DFT results

DFT (r2SCAN) run on CaAlSi (I4_1md) finished: average vacancy-set energy = 1.40 eV
DFT (r2SCAN) run on C14 ScFe2 (P63/mmc) finished: average vacancy-set energy = 2.41 eV